hydroxylated α-Al2O3(0001) slab carrying 15.3 bridging OH groups per square nanometer of surface, Br atom (bonded to 3 F, and to O of the surface) of intact adsorbed BrF3, coverage 0.73 per nm²
functional: PBEsol ΔSCF on r²SCAN+rVV10 geometries
remark: its lab check passed, but had no case like this; less sure, as electrons probably drifted into a level that the hole pulls down
EB(Br 3d5/2) (adsorbate-free surface E_vac = 0, calibrated to one experimental line): 77.78 eV

bare (001) surface of monoclinic HfO2, Br atom (bonded to Hf of the surface; accepting an H bond from O) of reacted HBr (split into Br (on Hf) and H (on O)), coverage 0.95 per nm²
functional: HSE06 ΔSCF on r²SCAN+rVV10 geometries
remark: its lab check passed, but had no case like this; the surface is metastable, as it has a lower form; other products may be lower
EB(Br 3d5/2) (adsorbate-free surface E_vac = 0, calibrated to one experimental line): 74.73 eV

amorphous SiO2 with 4.1 Si-CH3 groups/nm², Br atom (bonded to Hf; one of 4 alike) of intact adsorbed HfBr4, coverage 0.69 per nm²
functional: r²SCAN ΔSCF on r²SCAN+rVV10 geometries
remark: its lab check passed, but had no case like this; one small patch, and a learned potential made the glass
EB(Br 3d5/2) (adsorbate-free surface E_vac = 0, calibrated to one experimental line): 73.43 eV

Ru(0001), with a full layer of H in fcc hollows, Br atom (bonded to 3 Ru of the surface) of reacted Br2 (split into 2 × Br (on Ru)), coverage 0.99 per nm²
functional: RPBE ΔSCF on r²SCAN+rVV10 geometries
remark: other products may be lower
Br 3d5/2 core-level binding energy (CLBE, Fermi-level reference, aligned to one measured peak): 69.10 eV

bare Ir(111), Br atom (bonded to 3 Ir of the surface) of reacted HBr (split into Br (on Ir) and H (on Ir)), coverage 0.98 per nm²
functional: RPBE ΔSCF on r²SCAN+rVV10 geometries
remark: other products may be lower
Br 3d5/2 core-level binding energy (CLBE, Fermi-level reference, aligned to one measured peak): 69.36 eV

pristine tungsten (110) substrate, Br atom (in Br4Hf; bonded to Hf, and to W of the surface; one of 2 alike) of reacted HfBr4 (split into Br2Hf (on W) and 2 × Br (on W)), coverage 0.88 per nm²
functional: RPBE ΔSCF on r²SCAN+rVV10 geometries
remark: its lab check passed, but had no case like this; other products may be lower
Br 3d5/2 core-level binding energy (CLBE, Fermi-level reference, aligned to one measured peak): 69.51 eV

Si0.5Ge0.5(100)-(2×1), with one H on each dimer atom, Br atom (bonded to Hf; one of 4 alike) of intact adsorbed HfBr4, coverage 0.82 per nm²
functional: HSE06 ΔSCF on r²SCAN+rVV10 geometries
remark: its lab check passed, but had no case like this; one random arrangement of the alloy
EB(Br 3d5/2) (adsorbate-free surface E_vac = 0, calibrated to one experimental line): 74.41 eV